formula, case, theory, remark, log10 of the uptake rate on TiN(100) over that on SiO2 (250 °C), log10 of the uptake rate on TiN(100) over that on SiO2 (400 °C), log10 of the uptake rate on TiN(100) over that on SiO2 (550 °C)
bare (100) face of TiN vs. amorphous SiO2 with 4.1 OH per nm², "initial uptake of MoCl5 after the inhibitor trimethoxy(phenyl)silane (100 Pa; a layer with a one-molecule gap in each cell wherever it stays), precursor supplied at 10 Pa", transition-state theory on rev-vdW-DF2//r²SCAN+rVV10 (no better than guessing on published processes), "this method missed its lab check on sticking probabilities; first steps on ideal surfaces, not a film's selectivity; one patch of a glass that a learned potential made; the slab has a lower form; this approach missed its lab check on selectivity", 2.0, 2.5, 2.8